Calculated properties

- originally bare β-Si3N4(10-10) where 2 N were replaced by 3 O at 3.0 per nm², recoil ejection of SiO3 from the surface, 27.13 eV recoil along the outward surface normal applied to SiO3 as a unit, bridging ligands included, 1 Si-N and 3 O-Si surface bonds, Si 1.04 Å beneath the topmost atom, 1.32 nm² supercell, T = 0 K, single MD trajectory: r2SCAN molecular dynamics SiO3 kinetic energy perpendicular to the surface at 6.58 fs 23.27 eV, SiO3 kinetic energy perpendicular to the surface at 13.52 fs 17.45 eV, SiO3 kinetic energy perpendicular to the surface at 22.25 fs 12.52 eV, SiO3 kinetic energy perpendicular to the surface at 31.61 fs 9.67 eV, SiO3 kinetic energy perpendicular to the surface at 42.15 fs 8.08 eV, SiO3 kinetic energy perpendicular to the surface at 52.75 fs 7.06 eV
- In dangling bond with two As and two O back-bonds close to the interface between Al2O3 and the In-terminated InAs(001) surface, 1.0 Å into the InAs from interface 1, the upper cation-terminated (001) face of InAs against Al2O3, total charge 0, reaction: In• + NH3 → In-NH2 + H: r2SCAN + transition-state theory with a kT/h prefactor (remark: one path at one site in one model; an end point may not be fully relaxed; may include a change elsewhere in the stack; the released atom ends up bonded, not free; not checked against measurements) log10 of the reverse-reaction rate per second with zero-point vibrational energy correction, 125 °C 1.2, log10 of the reverse-reaction rate per second with zero-point vibrational energy correction, 400 °C 6.2
- Rh thermal ALD process CpRh(CO)2/H2 on Rh(100), doses: 10 Pa for 2 s then 100 Pa for 10 s, with 5 s purges: a mean-field microkinetic model on optB88-vdW//rev-vdW-DF2 (worse than guessing on published processes) (remark: this model missed its lab check; the precursor already loosens a ligand as it lands; the model has no sink for the precursor's carbon, so any that stays limits growth; the window has gaps) T_min of the ALD window (scan range 50–400 °C) 75 °C
- orthorhombic nickel silicide Ni2Si in Pnma, orthorhombic, interstitial Cr (Cr_i) diffusion, short axis b, intermediate axis a, long axis c: PBEsol on r2SCAN geometries m_Cr at the TS 0.96 μB